PBEsol gives tetragonal barium peroxide (under biaxial strain of +2.4% in the (001) plane, other dimensions fixed) (remark: doubtful) a shortest Ba–neighbor distance in the first coordination shell of 2.636 Å.